## θ-aluminum(III) oxide, Vac_Al-N_O pair, charge -1, spin 1/2, on the Al site with 4 O at a mean 1.77 Å and the O site with 3 Al at a mean 1.79 Å, about C1 symmetry, nucleus: Al with 5 O at 1.82 to 1.97 Å and 1 N at 2.02 Å, part of the defect, 2.02 Å from the atom with the most spin
PBEsol on HSE06 geometries results
remark: this charge is never the stable one; the sign means little, as η is near 1
²⁷Al quadrupolar coupling constant: -5.26 MHz

## AlN (aluminium nitride), Zn_Al-S_N pair, charge +1, spin 1/2, about Cs symmetry, nucleus: Al with 4 N at 1.89 Å, 2.87 Å from the atom with the most spin
DD-PBE0 on HSE06 geometries results
²⁷Al quadrupolar coupling constant: 1.04 MHz
site spin magnetisation (Voronoi-cell integration): -0.003 electrons